Calculated properties

* the reaction Cu(acac)2* → Cu(acac)* + acac* on Al-terminated θ-CuAl2(001), acac: acetylacetonate: r²SCAN+rVV10//rev-vdW-DF2 (remark: the same calculation in rev-vdW-DF2 missed its lab check; a bond is so stretched that an adsorbate may be little more than its pieces; the saddle has no imaginary mode on a rigid slab; the surface itself rearranges; it probably has a faster way to split) activation barrier from the adsorbed reactant 0.31 eV
* Cl-transfer step from adsorbed SiCl<sub>3</sub> to the Rh(111) surface, SiCl<sub>3</sub>* → SiCl<sub>2</sub>* + Cl*: rev-vdW-DF2 (remark: this method missed its lab check) activation barrier from the adsorbed reactant 0.10 eV
* RuH(PF<sub>3</sub>)<sub>4</sub>(a) → Ru(PF<sub>3</sub>)<sub>4</sub>(a) + H(a) on the Al-terminated (100) face of RuAl: optB88-vdW//rev-vdW-DF2 (remark: the same calculation in rev-vdW-DF2 missed its lab check; only an estimate, as no saddle converged) activation barrier from the adsorbed reactant 0.03 eV
* surface reaction SiH<sub>4</sub>_ads → SiH<sub>3</sub>_ads + H_ads on CoSi(100), Co/Si termination: optB88-vdW//rev-vdW-DF2 (remark: the same calculation in rev-vdW-DF2 missed its lab check; the saddle has no imaginary mode on a rigid slab; it probably has a faster way to split; the saddle is mainly another motion than the bond's breaking) activation barrier from the adsorbed reactant 0.07 eV, energy of the transition state relative to the gas-phase reactant -0.89 eV
* reaction Ru(dmbd)* → Ru* + dmbd* on Ru(0001), dmbd: 2,3-dimethylbutadiene: optB88-vdW//rev-vdW-DF2 (remark: the same calculation in rev-vdW-DF2 missed its lab check; DFT didn't follow the whole path) activation barrier from the adsorbed reactant 0.87 eV
* decomposition of the BO adsorbate to B and O adatoms on molybdenum (321): rev-vdW-DF2 (remark: this method missed its lab check) activation barrier from the adsorbed reactant 0.87 eV
* the reaction CH2C(O)CHCCH* → CH2CCHCCH* + O* on Al/Ir-terminated IrAl(110): r²SCAN+rVV10//rev-vdW-DF2 (remark: the same calculation in rev-vdW-DF2 missed its lab check) activation barrier from the adsorbed reactant 1.48 eV
* reaction Ti(N(CH3)2)Cp(NH)* → Ti(HN(CH3)2)CpN* on N/Ti-terminated TiN(100): RPBE//rev-vdW-DF2 (remark: further bonds break past the saddle) activation barrier from the adsorbed reactant 2.33 eV
* the reaction CH3C(O)CHC(CH2)O* → CH3CCHC(CH2)O* + O* on Al/Co-terminated CoAl(110): rev-vdW-DF2 (remark: this method missed its lab check; the program warned about an electronic state) activation barrier from the adsorbed reactant 0.77 eV
* Ni–CH<sub>3</sub>N(CH<sub>3</sub>)CH<sub>2</sub>C(CH<sub>3</sub>)O bond cleavage, Ni(CH<sub>3</sub>N(CH<sub>3</sub>)CH<sub>2</sub>C(CH<sub>3</sub>)O)* → Ni* + CH<sub>3</sub>N(CH<sub>3</sub>)CH<sub>2</sub>C(CH<sub>3</sub>)O*, on Ni/Si-terminated NiSi (111): optB88-vdW//rev-vdW-DF2 (remark: the same calculation in rev-vdW-DF2 missed its lab check; the barrier may be too low, as DFT didn't follow the whole path) activation barrier from the adsorbed reactant 0.75 eV
* reaction TaCp(CO)4* → Ta(CO)4* + (Cp)* on Al-terminated Al3Ta(110): optB88-vdW//rev-vdW-DF2 (remark: the same calculation in rev-vdW-DF2 missed its lab check) activation barrier from the adsorbed reactant 0.64 eV, energy of the transition state relative to the gas-phase reactant -0.25 eV
* H-transfer step from adsorbed CH<sub>3</sub>CH(CH<sub>3</sub>)NC(CH<sub>3</sub>)N to the Cu(111) surface, CH<sub>3</sub>CH(CH<sub>3</sub>)NC(CH<sub>3</sub>)N* → CH<sub>3</sub>C(CH<sub>3</sub>)NC(CH<sub>3</sub>)N* + H*: optB88-vdW//rev-vdW-DF2 (remark: the same calculation in rev-vdW-DF2 missed its lab check) activation barrier from the adsorbed reactant 1.02 eV
* elementary step (CH<sub>3</sub>)<sub>3</sub>CN* → CH<sub>3</sub>C(CH<sub>2</sub>)(CH<sub>3</sub>)N* + H* on β-Mo<sub>2</sub>N(001) (Mo/N termination): RPBE//rev-vdW-DF2 activation barrier from the adsorbed reactant 0.95 eV
* reaction CoCp2* → Co(cyclo[CCHCHCHCH])(Cp)* + H* on Co(0001): optB88-vdW//rev-vdW-DF2 (remark: the same calculation in rev-vdW-DF2 missed its lab check; it probably has a faster way to split) activation barrier from the adsorbed reactant 0.40 eV, energy of the transition state relative to the gas-phase reactant -1.04 eV
* the reaction SiH2CH2CHCH2* → SiHCH2CHCH2* + H* on Si-terminated NiSi2(111): RPBE//rev-vdW-DF2 (remark: the saddle is mainly another motion than the bond's breaking) activation barrier from the adsorbed reactant 0.66 eV
* the reaction Si(CH3)3(OC(CF3)(CHC(CF3)(O)))* → hfac* + Si(CH3)3* on Ir(111), hfac: hexafluoroacetylacetonate: RPBE//rev-vdW-DF2 (remark: the reactant is unbound in this method, so this means little) activation barrier from the adsorbed reactant 1.34 eV
* WO* dissociation to W* and O* on the Si-terminated (112) surface of tetragonal WSi<sub>2</sub>: rev-vdW-DF2 (remark: this method missed its lab check; the saddle has no imaginary mode on a rigid slab; a much lower path may exist) activation barrier from the adsorbed reactant 1.63 eV
* AlH(CH<sub>3</sub>)Cl(a) → Al(CH<sub>3</sub>)Cl(a) + H(a) on the Al-terminated (110) face of Al<sub>3</sub>Ti: optB88-vdW//rev-vdW-DF2 (remark: the same calculation in rev-vdW-DF2 missed its lab check) activation barrier from the adsorbed reactant 0.39 eV, energy of the transition state relative to the gas-phase reactant -1.36 eV
* H-transfer step from adsorbed CH<sub>3</sub>C(CH<sub>3</sub>)OH to the Ni(111) surface, CH<sub>3</sub>C(CH<sub>3</sub>)OH* → CH<sub>3</sub>C(CH<sub>2</sub>)OH* + H*: r²SCAN+rVV10//rev-vdW-DF2 (remark: the same calculation in rev-vdW-DF2 missed its lab check) activation barrier from the adsorbed reactant 0.62 eV
* Ta–ligand bond scission (Ta((CH<sub>3</sub>)<sub>3</sub>CN)(NH)* → Ta(NH)* + (CH<sub>3</sub>)<sub>3</sub>CN*) on the N termination of ε-TaN(10-11): r²SCAN+rVV10//rev-vdW-DF2 (remark: the same calculation in rev-vdW-DF2 missed its lab check; the saddle has no imaginary mode on a rigid slab) activation barrier from the adsorbed reactant 1.33 eV
* reaction C6H6* → CHCHCHCHCHCH* on Al-terminated γ-TiAl(110): RPBE//rev-vdW-DF2 (remark: the reactant is unbound in this method, so this means little) activation barrier from the adsorbed reactant 2.20 eV
* decomposition of surface-bound SiI<sub>3</sub>OCH(CH<sub>3</sub>)<sub>2</sub> to surface-bound CH<sub>3</sub>CH(CH<sub>3</sub>)O and SiI<sub>3</sub> on silicon-terminated C54-TiSi<sub>2</sub>(111): rev-vdW-DF2 (remark: this method missed its lab check; only an estimate, as no saddle converged) activation barrier from the adsorbed reactant 0.59 eV, energy of the transition state relative to the gas-phase reactant -0.25 eV
* the reaction AlH2(iPr-amd)* → AlH2* + iPr-amd* on Al/Ni-terminated NiAl(110), iPr-amd: N,N'-diisopropylacetamidinate: rev-vdW-DF2 (remark: this method missed its lab check; a much lower path may exist; further bonds break past the saddle) activation barrier from the adsorbed reactant 2.89 eV, energy of the transition state relative to the gas-phase reactant 0.60 eV
* CH<sub>3</sub>CCH(ads) → CH<sub>3</sub>CC(ads) + H(ads) on Si-terminated PtSi(011) (axes b < a < c): optB88-vdW//rev-vdW-DF2 (remark: the same calculation in rev-vdW-DF2 missed its lab check) activation barrier from the adsorbed reactant 2.01 eV, energy of the transition state relative to the gas-phase reactant -0.21 eV